Simulation summary

NV in diamond (charge state −1, cap: 2 × Ge, strain: (+1, +1, 0)%, ¹³C abundance: 0.57%) / r2SCAN broken-symmetry total energies / zero-spin state above the triplet 0.078 eV
singly positively charged ClV defect in cubic SiC with Sn on a side site and Ge on a back site at a strain of (+0.3%, +2%, −2%) / r2SCAN energies of spin-polarised determinants / zero-spin state above the triplet 0.11 eV